Formula  Space group  Method  Root-mean-square Fermi velocity [10⁵ m/s]  Plasma frequency along a [eV]  Plasma frequency along b [eV]  Plasma frequency along c [eV]
TiWN2  P4/mmm, #123  r²SCAN  7.35  8.86  8.86  8.30